Simulation summary

Q: What does RPBE give for the Sn atom at the [1-100]-axis symmetric tilt grain boundary on the (11-24) plane of hcp Ru (one solute per 0.65 nm² of boundary area) (remark: the same calculation in r2SCAN missed its lab check)?
A: The minimum segregation energy over all sites, relative to a substitutional site in bulk Ru (negative if bound) is -1.08 eV.